Simulation summary

crystal; space group; case; theory; remark; result
SiGe3O8; C2; +3% uniaxial strain along [100]; r2SCAN; -; "reciprocal of the direction-averaged inverse hole effective mass 2.790 m_e; energy relative to the unstrained structure 1.631 meV per atom; applied uniaxial stress (σ > 0 for tension) 1.236 GPa"
InTlSeTe; Ima2, No. 46; -2% (010) biaxial strain; PBEsol; doubtful: the gap is so narrow that the bands may be inverted; reciprocal of the direction-averaged inverse hole effective mass 0.320 m_e
MgCd₂HgS₄ (magnesium cadmium mercury sulfide); Cm, No. 8; -; r2SCAN; -; reciprocal of the direction-averaged inverse hole effective mass 0.503 m_e
Mg₅Cd₃S₈ (magnesium cadmium sulfide); P222, No. 16; -; PBEsol; -; "reciprocal of the direction-averaged inverse hole effective mass 0.530 m_e; energy per atom referenced to the P4̄ atomic arrangement 0.412 meV per atom"
thallium lead iodide (TlPbI₃); Pm3̄m, No. 221; -; rVV10; -; reciprocal of the direction-averaged inverse hole effective mass 0.125 m_e
IF3; Cmc21; -; rev-vdW-DF2; -; reciprocal of the direction-averaged inverse hole effective mass 1.442 m_e
gallium telluride (GaTe); -; free-standing 2D crystal, using the GaSe cell parameters; r²SCAN+rVV10; -; reciprocal of the direction-averaged inverse hole effective mass 0.180 m_e
matlockite (PbFCl); -; -; LDA; doubtful; reciprocal of the direction-averaged inverse hole effective mass 0.887 m_e